Q: What does GGA-PBEsol give for zinc(II) selenide in P63mc (-0.8% [11-20] uniaxial strain)?
A: The calculated smallest direct gap is 1.222 eV.
Experimentally, unstrained ZnSe (F-43m) has a band gap of 2.67 eV (300 K, direct).